r2SCAN+rVV10 run on initially bare 4H-SiC(11-20), after adsorbing 11.2 HCl per nm², 1.07 nm² cell (remark: a rebuilt layer, which a real surface needn't reach; from a provisional projection) finished: bond-averaged Cl-Si ICOHP for added Cl atoms with Si coordination number 1 = -7.41 eV, average covalent bond order ICOBI between Cl and Si for newly added Cl bonded to 1 Si = 0.87
r2SCAN+rVV10 run on β-Si₃N₄(0001) terminated with 6.0 OH and 6.0 NH per nm², at an adsorbed HCl coverage of 2.7 per nm², surface area of 1.50 nm² per cell (remark: a rebuilt layer, which a real surface needn't reach; from a provisional projection; the starting surface has a lower form) finished: bond-averaged Cl-Si ICOHP for added Cl atoms with Si coordination number 1 = -7.65 eV, average covalent bond order ICOBI between Cl and Si for newly added Cl bonded to 1 Si = 0.85